Simulation summary

1. Tm₄CdHgS₈ [F4̄3m, cubic]: LDA density ρ 6.327 g/cm³, average nearest-neighbor distance 2.551 Å, unit-cell edge length a 10.93 Å, average bond length from Cd to its 4 closest atoms 2.502 Å, average bond length from Hg to its 4 closest atoms 2.517 Å
2. Sc₄AlInN₆ [Pm, monoclinic]: PBEsol density ρ 5.127 g/cm³, average nearest-neighbor distance 2.185 Å, unit-cell edge length a 5.417 Å, unit-cell edge length b 3.151 Å, lattice constant c 7.699 Å, β (conventional cell) 90.53 degrees
3. cubic barium titanate [Pm3̄m, cubic]: PBEsol density ρ 6.189 g/cm³, average nearest-neighbor distance 2.149 Å, unit-cell edge length a 3.970 Å, average bond length from Ba to its 12 closest atoms 2.807 Å; vs experiment: density 6.02 g/cm³ (cubic), a = 4.01 Å (cubic perovskite, just above 120 C)
4. CsRbK₂Se₆ [Cm, monoclinic]: PBEsol density ρ 4.047 g/cm³, average nearest-neighbor distance 2.800 Å, unit-cell edge length a 10.84 Å, unit-cell edge length b 7.613 Å, lattice constant c 7.665 Å, β (conventional cell) 91.36 degrees
5. Sr₂ZrRuO₆ [C2/m, monoclinic]: PBE density ρ 5.814 g/cm³, average nearest-neighbor distance 2.152 Å, unit-cell edge length a 10.56 Å, unit-cell edge length b 3.243 Å, lattice constant c 7.733 Å, β (conventional cell) 90.37 degrees
6. Y₃ScGaInN₆ [Cm, monoclinic]: PBEsol density ρ 6.258 g/cm³, average nearest-neighbor distance 2.232 Å, unit-cell edge length a 14.77 Å, unit-cell edge length b 3.289 Å, lattice constant c 6.468 Å, β (conventional cell) 101.5 degrees
7. SrIrO₃ [Cmcm, orthorhombic]: PBE density ρ 8.639 g/cm³, average nearest-neighbor distance 2.129 Å, unit-cell edge length a 3.271 Å, unit-cell edge length b 10.25 Å, lattice constant c 7.515 Å, average bond length from Sr to its 8 closest atoms 2.579 Å
8. Ni₂Pt₆GeSi₃ [Pm, monoclinic]: PBE density ρ 13.67 g/cm³, average nearest-neighbor distance 2.394 Å, unit-cell edge length a 6.353 Å, unit-cell edge length b 3.633 Å, lattice constant c 7.612 Å, β (conventional cell) 92.16 degrees
9. thorium germanate [I4₁/amd, tetragonal]: r2SCAN density ρ 7.090 g/cm³, average nearest-neighbor distance 1.857 Å, unit-cell edge length a 7.259 Å, lattice constant c 6.555 Å, average bond length from Ge to its 4 closest atoms 1.757 Å; vs experiment: density 7.16 g/cm³ (zircon (β), X-ray density), a = 7.23, c = 6.539 Å (zircon type, X-ray diffraction)
10. La₂InScO₆ [R3, rhombohedral]: PBEsol density ρ 6.466 g/cm³, average nearest-neighbor distance 2.150 Å, unit-cell edge length a 5.789 Å, lattice constant c 14.17 Å, average bond length from In to its 6 closest atoms 2.167 Å, average bond length from La to its 6 closest atoms 2.479 Å
11. SiGeO₄ [C222₁, orthorhombic]: PBE density ρ 2.979 g/cm³, unit-cell edge length a 7.180 Å, unit-cell edge length b 7.189 Å, lattice constant c 7.113 Å, average bond length from Si to its 4 closest atoms 1.636 Å
12. ZrV₂W₃Si₃ [Amm2, orthorhombic]: r2SCAN density ρ 10.22 g/cm³, average nearest-neighbor distance 2.515 Å, unit-cell edge length a 3.263 Å, unit-cell edge length b 12.00 Å, lattice constant c 6.877 Å, average bond length from Zr to its 11 closest atoms 2.845 Å
13. MgCd₄HgSe₄S₂ [Cm, monoclinic]: r2SCAN density ρ 5.326 g/cm³, average nearest-neighbor distance 2.569 Å, unit-cell edge length a 15.72 Å, unit-cell edge length b 4.274 Å, lattice constant c 10.15 Å, β (conventional cell) 105.3 degrees
14. In4AlGa3Sb8 [I-4m2]: PBEsol density ρ 5.480 g/cm³, average nearest-neighbor distance 2.707 Å, unit-cell edge length a 8.929 Å, lattice constant c 12.69 Å, average bond length from Al to its 4 closest atoms 2.686 Å, average bond length from Ga to its 4 closest atoms 2.675 Å
15. LiCa₂Mg₂B₃N₆ [Fmmm, orthorhombic]: r2SCAN density ρ 2.646 g/cm³, average nearest-neighbor distance 1.697 Å, unit-cell edge length a 6.856 Å, unit-cell edge length b 9.090 Å, lattice constant c 10.16 Å, average bond length from Ca to its 6 closest atoms 2.574 Å
16. Cd₆S₄TeSe [Cm, monoclinic]: r2SCAN density ρ 6.301 g/cm³, average nearest-neighbor distance 2.706 Å, unit-cell edge length a 17.33 Å, unit-cell edge length b 3.953 Å, lattice constant c 7.973 Å, β (conventional cell) 103.1 degrees
17. Si3GeO8 [C2]: PBEsol density ρ 2.710 g/cm³, average nearest-neighbor distance 1.644 Å, unit-cell edge length a 7.081 Å, unit-cell edge length b 7.072 Å, lattice constant c 6.971 Å, β (conventional cell) 90.28 degrees
18. scandium aluminate [R3̄, rhombohedral]: LDA density ρ 4.071 g/cm³, average nearest-neighbor distance 1.906 Å, unit-cell edge length a 4.998 Å, lattice constant c 13.57 Å, average bond length from Sc to its 6 closest atoms 2.101 Å; vs experiment: ScAlO3 (perovskite, Pnma): density 4.28 g/cm³
19. Y₂SiGeO₇ [Cm, monoclinic]: PBEsol density ρ 4.373 g/cm³, average nearest-neighbor distance 1.783 Å, unit-cell edge length a 6.918 Å, unit-cell edge length b 9.044 Å, lattice constant c 4.845 Å, β (conventional cell) 102.0 degrees
20. Hf₂CN [P4/mmm, tetragonal]: PBEsol density ρ 13.52 g/cm³, average nearest-neighbor distance 2.272 Å, average bond length from C to its 6 closest atoms 2.274 Å, average bond length from N to its 6 closest atoms 2.274 Å
21. CdMgZn₂S₂Se₂ [P2, monoclinic]: PBEsol density ρ 4.425 g/cm³, average nearest-neighbor distance 2.409 Å, unit-cell edge length a 5.652 Å, unit-cell edge length b 5.649 Å, lattice constant c 5.753 Å, β (conventional cell) 90.08 degrees
22. Al₅GaP₆ [P31m, trigonal]: PBE density ρ 2.587 g/cm³, average nearest-neighbor distance 2.382 Å, unit-cell edge length a 6.732 Å, lattice constant c 6.386 Å, average bond length from Ga to its 4 closest atoms 2.390 Å, average bond length from Al to its 4 closest atoms 2.384 Å
23. L10 CoPd: PBEsol density ρ 10.84 g/cm³, average nearest-neighbor distance 2.612 Å, average bond length from Pd to its 12 closest atoms 2.616 Å, average bond length from Co to its 12 closest atoms 2.616 Å
24. PtFe [R3̄m, rhombohedral]: PBE density ρ 14.74 g/cm³, average nearest-neighbor distance 2.697 Å, average bond length from Pt to its 12 closest atoms 2.714 Å; vs experiment: PtFe (tetraferroplatinum, tetragonal, P4/mmm): density 15.16 g/cm³
25. SnPb₂SiGe₄ [I4̄, tetragonal]: r2SCAN density ρ 6.311 g/cm³, average nearest-neighbor distance 2.531 Å, unit-cell edge length a 6.085 Å, lattice constant c 12.10 Å, average bond length from Si to its 4 closest atoms 2.426 Å, average bond length from Pb to its 4 closest atoms 2.735 Å
26. MgCdAl₄S₈ [F4̄3m, cubic]: r2SCAN density ρ 3.105 g/cm³, average nearest-neighbor distance 2.429 Å, unit-cell edge length a 10.23 Å, average bond length from Al to its 6 closest atoms 2.431 Å
27. Ru₂Co₄PtGe₂Si₂ [P3m1, trigonal]: PBEsol density ρ 9.745 g/cm³, average nearest-neighbor distance 2.379 Å, unit-cell edge length a 3.961 Å, lattice constant c 10.46 Å, average bond length from Co to its 11 closest atoms 2.565 Å, average bond length from Pt to its 11 closest atoms 2.648 Å
28. Mn₂BiSbSe₄I₂ [Cm, monoclinic]: PBEsol density ρ 6.430 g/cm³, average nearest-neighbor distance 2.681 Å, unit-cell edge length a 13.13 Å, unit-cell edge length b 4.035 Å, lattice constant c 9.849 Å, β (conventional cell) 91.60 degrees
29. MgZnSnGeN₄ [P1, triclinic]: PBE density ρ 5.382 g/cm³, average nearest-neighbor distance 1.976 Å, unit-cell edge length a 5.394 Å, unit-cell edge length b 5.716 Å, lattice constant c 6.746 Å, average bond length from Zn to its 4 closest atoms 2.085 Å
30. Se₅S₄ [P1, triclinic]: PBE+D3(BJ) density ρ 4.092 g/cm³, average nearest-neighbor distance 2.264 Å, unit-cell edge length a 6.312 Å, unit-cell edge length b 6.358 Å, lattice constant c 6.366 Å, average bond length from Se to its 2 closest atoms 2.300 Å
31. Zr4Si5Ge3 [Cm]: PBEsol density ρ 5.937 g/cm³, average nearest-neighbor distance 2.591 Å, unit-cell edge length a 7.442 Å, unit-cell edge length b 7.389 Å, lattice constant c 7.589 Å, β (conventional cell) 104.2 degrees
32. SnGeTi2O8 [P3]: r2SCAN density ρ 2.525 g/cm³, average nearest-neighbor distance 1.785 Å, unit-cell edge length a 5.700 Å, lattice constant c 9.701 Å, average bond length from Ge to its 4 closest atoms 1.736 Å, average bond length from Sn to its 4 closest atoms 1.930 Å